DFT results

MoPb2 (space group P6422) by MACE-MPA-0 (machine-learned potential) -> lowest optical phonon at the zone centre (negative if imaginary) 41.12 cm⁻¹
CrMoCN (space group P3m1) by PET-OMat-S (machine-learned potential) -> lowest optical phonon at the zone centre (negative if imaginary) 169.8 cm⁻¹
SrZrBi2 (space group R-3m) by PET-OMat-S (machine-learned potential) -> lowest optical phonon at the zone centre (negative if imaginary) 81.45 cm⁻¹
PbSnSTe (space group R3m) by PET-OMAD-S (machine-learned potential) -> lowest optical phonon at the zone centre (negative if imaginary) 43.10 cm⁻¹